Simulation summary

r²SCAN run on YbZrO3 (R-3) finished: V/N = 13.6 Å³/atom
r²SCAN with independent particles and r²SCAN's gap, at long wavelengths run on SrCu2O3 (Cmmm), gap: own, wavelength: 589, thickness: 500 finished: static refractive index in the independent-particle approximation = 2.97, IPA birefringence Δn(0) in the static limit = 1.867
GGA-PBE run on K4CaEuTe4 (I222) finished: formation energy per atom = -1.20 eV per atom
r²SCAN+U run on Pb2NiO4 (P-1) finished: magnetic moment = 0.00 Bohr magnetons per atom
r²SCAN run on CuAlS2 (P21/c) finished: formation energy per atom = -0.81 eV per atom
r²SCAN+U run on Ca3Y2Mn4O11 (P1) finished: maximum on-site magnetic moment = 4.11 Bohr magnetons, Js = 0.00 T, min(E_non-FM) − EFM = -13 meV per magnetic atom
r²SCAN run on Co2O(PO4) (P4_122) finished: magnetic moment = 0.00 Bohr magnetons per atom
HSE06 run on RbAuSe (Pmma) finished: calculated minimum direct band gap = 2.04 eV